First-principles data

- intermetallic FeCo₄ in No. 166: SevenNet-l3i5 (machine-learned potential) G_H 49.88 GPa, Young's modulus (Voigt–Reuss–Hill average) 135.8 GPa, elastic stiffness c11 331.3 GPa, elastic stiffness c12 113.7 GPa, elastic stiffness c13 53.77 GPa, elastic stiffness c33 367.3 GPa
- WSO₂ in No. 123: DFT-r2SCAN G_H 97.69 GPa, Young's modulus (Voigt–Reuss–Hill average) 249.2 GPa, Poisson's ratio (Voigt–Reuss–Hill average) 0.276, polycrystalline longitudinal sound velocity 7.226 km/s, transverse sound velocity v_t of the polycrystalline aggregate 4.022 km/s, θ_D from the mean sound velocity 518.2 K
- intermetallic MgZnPt₆ in No. 225: DFT-r2SCAN (remark: doubtful) G_H 81.90 GPa, Young's modulus (Voigt–Reuss–Hill average) 218.6 GPa, Poisson's ratio (Voigt–Reuss–Hill average) 0.335, polycrystalline longitudinal sound velocity 4.343 km/s, transverse sound velocity v_t of the polycrystalline aggregate 2.164 km/s, θ_D from the mean sound velocity 293.4 K
- intermetallic BaCaZn in No. 12: PET-MAD-S 1.6 (machine-learned potential) G_H 11.59 GPa, Young's modulus (Voigt–Reuss–Hill average) 28.87 GPa, Poisson's ratio (Voigt–Reuss–Hill average) 0.246, polycrystalline longitudinal sound velocity 3.133 km/s, transverse sound velocity v_t of the polycrystalline aggregate 1.818 km/s, θ_D from the mean sound velocity 178.1 K